Calculations on the reaction Hf(NMe2)4 → HfC8H24N4(H)* (in which the surface's O-H bond parts, with what it took from the surface in brackets; Hf(NMe2)4 = tetrakis(dimethylamido)hafnium) at a full inhibitor layer of bis(dimethylamino)dimethylsilane (bound by SiMe2(NMe2)2 + H* → SiC4H12N* + C2H7N; 1.7 per nm²), less one molecule per cell, on non-crystalline HfO2 with 6.7 surface OH groups per square nanometer (at a gas pressure of 10 Pa, in a 1.19 nm² simulation cell) with transition-state theory on HSE06-D3(BJ)//r2SCAN+rVV10 (remark: not checked against measurements; one patch of a glass that a learned potential made; other bonds change too; with estimated vibrations) yield a log10 of the surface reaction rate constant relative to the adsorbed state, k in s⁻¹, T = 250 °C of 9.0.